Simulation summary

compound & space group & functional & remark & magnetic moment per atom [μB/atom] \\
\hline
orthorhombic Br4 Cl1 Cs1 & Pnma & r2SCAN+rVV10 & - & 0.00 \\
hexagonal Be1 Si1 Sr1 & P6_3/mmc & r2SCAN & - & 0.00 \\
hexagonal Rh1 Sc6 Te2 & P-62m & r2SCAN+rVV10 & the magnetic order is undecided & 0.11 \\
orthorhombic Br2 Cs1 Ga1 S1 & Pca2_1 & r2SCAN & - & 0.00 \\
orthorhombic B1 F6 Lu1 & Pca2_1 & r2SCAN & - & 0.00 \\
rhombohedral C2 K1 N2 Na1 O2 & R3m & r2SCAN & - & 0.00 \\
LiLuCu2P2 & P-3m1 & r2SCAN & - & 0.00 \\
Ca2NCl & R-3m & r2SCAN & - & 0.00 \\
hexagonal Rb1 Sb1 Zn1 & P6_3/mmc & r2SCAN+rVV10 & - & 0.00 \\
trigonal C2 Mg3 N6 V6 & P-31m & r2SCAN & - & 0.00 \\
rhombohedral Al1 O3 Ti1 & R32 & r2SCAN & the magnetic order is undecided & 0.00 \\
K2NiTe & Cmcm & r2SCAN+rVV10 & - & 0.00 \\
orthorhombic Ca1 Co1 O3 & Cmcm & r2SCAN & the magnetic order is undecided & 0.20 \\
rhombohedral Sb4 Te3 & R3m & rev-vdW-DF2 & - & 0.00 \\
hexagonal Ba1 Cs1 P1 & P6_3/mmc & r2SCAN+rVV10 & - & 0.00 \\
trigonal Li1 S2 Sc1 & P-3m1 & r2SCAN+rVV10 & - & 0.00 \\
LaIrP & P213 & PBEsol & - & 0.00 \\
monoclinic Ir1 Sb2 & P2_1/c & r2SCAN & - & 0.00 \\
LaThSi2 & Cmcm & r2SCAN & - & 0.00 \\
monoclinic Al2 As4 Ga3 Sb1 & Cm & r2SCAN & - & 0.00 \\
monoclinic La1 O3 Sb1 & P2_1/c & r2SCAN & - & 0.00 \\
W2ReSi2 & P4/mbm & r2SCAN & - & 0.00 \\
2H delafossite CuAlO2 & - & r2SCAN & - & 0.00 \\
orthorhombic H1 O5 Pb1 V1 Zn1 & P2_12_12_1 & r2SCAN+rVV10 & - & 0.00 \\
PdIn & P6/mmm & r2SCAN+rVV10 & - & 0.00 \\
tetragonal Cu1 Ga2 Li1 Te4 & I-4 & HSE06 & - & 0.00 \\
rhombohedral Ca1 F6 Sn1 & R-3 & r2SCAN & - & 0.00 \\
trigonal Al2 C3 O2 Sc2 Si1 & P3m1 & r2SCAN & - & 0.00 \\
CaAu5 & F-43m & r2SCAN & - & 0.00 \\
orthorhombic Co1 P1 V1 & Pnma & r2SCAN & - & 0.00 \\
orthorhombic Ba2 O3 Pd1 & Immm & r2SCAN & - & 0.00 \\
trigonal Au3 Bi2 In1 & P3m1 & PBE & - & 0.00 \\